DFT results

ordered CdS<sub>0.5</sub>Se<sub>0.5</sub>(11-20) slab (P3m1), 6.3 Å thin film by LDA => surface energy γ 0.46 J m⁻²
ordered Ga<sub>0.5</sub>In<sub>1.5</sub>O<sub>3</sub> (R3), neutral F<sub>i</sub> center, vs. pure elements, 40 atoms/cell by PBEsol => ΔE<sub>f</sub> 0.87 eV
C15b SnCu<sub>4</sub>Mg, Al<sub>Mg</sub> center, 1 out of 4 by r2SCAN => density of states within about 0.4 eV of the Fermi energy 0.156 states/eV per atom
CdCaAsCl (P-6m2), (11-20) surface, 9.3 Å film by PBE => computed lowest direct bandgap 1.515 eV